First-principles data

## aluminium arsenide (AlAs), point defect La_Al, uncharged
r²SCAN results
displacement of La from the lattice site: 0.00 Å

## amorphous SiO2 with 4.1 OH per 100 Å² of surface, reaction O-H* + Ru(EtCp)2 → O-Ru(EtCp)* + EtCpH (Ru(EtCp)2 = bis(ethylcyclopentadienyl)ruthenium) at a full inhibitor layer of CF3COOH (bound by CF3COOH + OH* → C2O2F3* + H2O; 3.4 per nm²), simulation cell cross-section 1.45 nm²
optB88-vdW//r2SCAN+rVV10 results
remark: not checked against measurements; a higher saddle may lie on the way; crowded by its periodic images; from a constrained structure, not a true saddle; one patch of a glass that a learned potential made; the slab has a lower form
activation barrier (from the adsorbed state): 3.40 eV

## diamond (carbon), vanadium substitutional, 1 × 10^20 defects per cm^3, each with charge -1 and 2 unpaired electrons, no phonon scattering by free carriers
PBEsol (partly with r2SCAN force constants) + T-matrix and Boltzmann transport results
remark: the same calculation in r2SCAN missed its lab check on dopants that give free carriers; leaves out scattering by the defect's spin or reorientation; from a small supercell, whose images affect the defect strongly
mean phonon-defect scattering rate (4 THz): 2.4 ns⁻¹
mean phonon-defect scattering rate (6 THz): 300 ns⁻¹
mean phonon-defect scattering rate (8 THz): 96 ns⁻¹
mean phonon-defect scattering rate (12 THz): 76 ns⁻¹
mean phonon-defect scattering rate (16 THz): 170 ns⁻¹
mean phonon-defect scattering rate (24 THz): 120 ns⁻¹

## amorphous HfO2 with 6.7 OH per 100 Å² of surface, reaction O-H* + Hf(MeCp)2Me(OMe) → O-Hf(MeCp)2Me* + MeOH (Hf(MeCp)2Me(OMe) = methoxo(methyl)bis(methylcyclopentadienyl)hafnium) at a full inhibitor layer of acetylacetone (enol) (bound by Hacac + OH* → C5H7O2* + H2O; 3.3 per nm²), less one molecule per cell,, A = 1.19 nm², P = 10 Pa
transition-state theory on HSE06-D3(BJ)//r2SCAN+rVV10 results
remark: not checked against measurements; a spectator ligand has slipped on or left its metal; one patch of a glass that a learned potential made; with estimated vibrations
log10 of the rate constant of the reaction from the adsorbed state in s⁻¹ (250 °C): -11.4

## CaTiO3 with the perovskite structure, commensurate (001) film on LaNiO3, space group P21/m, indexed on the pseudocubic cell with a ≤ b
LDA results
remark: the same calculation in PBEsol on the r2SCAN+rVV10 structure missed its lab check
optical permittivity along a: 6.30
optical permittivity along b: 6.30
optical permittivity along c: 6.29

## pair of neutral F and Mo atoms in vacuum, lowest-lying state found, central collision (b = 0), energy in the centre-of-mass frame
scalar-relativistic r2SCAN results
remark: not checked against measurements
distance of closest approach (at 1 eV): 1.433 Å
distance of closest approach (at 3 eV): 1.385 Å
distance of closest approach (at 10 eV): 1.265 Å
distance of closest approach (at 30 eV): 1.082 Å
distance of closest approach (at 100 eV): 0.852 Å
distance of closest approach (at 300 eV): 0.658 Å

## ZrO2 (Pca21), Na on Zr's site
r²SCAN results
remark: this charge state isn't settled
distance from the Na atom to its nearest neighbour, O (charge +1): 2.18 Å
displacement of the Na atom from the lattice site (charge +1): 0.31 Å

## an isolated pair of neutral Sn and Sb atoms, lowest electronic state found, spin-unrestricted
scalar-relativistic r2SCAN results
expectation value of S² (0.35 Å apart): 0.76
expectation value of S² (0.4 Å apart): 0.76
expectation value of S² (0.45 Å apart): 0.76
expectation value of S² (0.5 Å apart): 0.75
expectation value of S² (0.6 Å apart): 3.76
expectation value of S² (0.7 Å apart): 3.76

## InGaZnO4 quenched into the amorphous state at 270 K ps⁻¹, Ga atom (bonded to 4 O; 3.13 Å from the defect) at an O vacancy holding one H (charge -1; as H on metal; the missing O was bonded to 1 In, 1 Ga and 2 Zn; nearest metals Ga at 1.9 Å, Zn at 2.1 Å, In at 2.3 Å, Ga at 2.4 Å and Zn at 2.5 Å)
HSE06 on r2SCAN geometries results
remark: such values missed their lab check; a learned potential made the glass; metals trap two of the electrons, and in HSE06 such forms are almost never as stable as charge +1; the sign means little, as η is near 1
quadrupole coupling C_Q of ⁷¹Ga: -20.1 MHz

## sinoite (disilicon dinitride oxide), point defect B_Si, charge +1, spin 1, about C1 symmetry, nucleus: Si with 1 O at 1.61 Å and 3 N at 1.69 to 1.80 Å, 4.28 Å from the atom with the most spin
PBEsol on HSE06 geometries results
net spin on the atom (in its Voronoi cell): 0.000 electrons

## cleavage of the TeCl–CF3 bond in gas-phase Te(CF3)Cl
ωB97M-V//ωB97X-D3(BJ) results
remark: not checked against measurements
bond dissociation energy at 0 K: 2.09 eV

## pair of neutral C and Cr atoms in vacuum, lowest-lying state found, measured from the free-atom dissociation limit
scalar-relativistic MP2 results
remark: not checked against measurements
interaction energy (0.35 Å apart): 869.1 eV
interaction energy (0.4 Å apart): 625.0 eV
interaction energy (0.45 Å apart): 461.2 eV
interaction energy (0.5 Å apart): 342.3 eV
interaction energy (0.6 Å apart): 186.0 eV
interaction energy (0.7 Å apart): 101.3 eV

## unsaturated bond on Si coordinated by three O atoms close to where nitrided SiO2 meets the Si(110) surface, z = 6.1 Å into amorphous SiO2, with z = 0 at interface 1
HSE results
remark: one site in one model; shallow levels aren't counted
stable charge with the Fermi level at the VBM of Si: 1 e
stable charge with the Fermi level at the CBM of Si: 0.00 e

## H2O on clean Cu2O(111), adsorbed without dissociation, 0.81/nm²
RPA+rSE@PBEsol//r2SCAN+rVV10 results
adsorption energy (negative if bound): -1.19 eV

## bare (0001) face of ruthenium, reaction IiPr → C9H15N2* + H* (by C-H scission; IiPr = 1,3-diisopropylimidazol-2-ylidene), simulation cell cross-section 1.01 nm²
rev-vdW-DF2//r2SCAN+rVV10 results
remark: r2SCAN+rVV10 missed its lab check on barriers; crowded by its periodic images
activation barrier (from the adsorbed state): 0.63 eV
transition-state energy (relative to the separated reactants): -2.17 eV

## CH3(ads) → CH2(ads) + H(ads) on RhAl(110) with mixed Al/Rh termination
harmonic transition-state theory on optB88-vdW//rev-vdW-DF2 results
remark: the same calculation in rev-vdW-DF2 missed its lab check on barriers
log10 of the forward rate constant in s⁻¹ (200 °C): 6.4
log10 of the forward rate constant in s⁻¹ (300 °C): 7.5
log10 of the forward rate constant in s⁻¹ (400 °C): 8.4
log10 of the backward rate constant in s⁻¹ (300 °C, per site at unit coverages): 9.5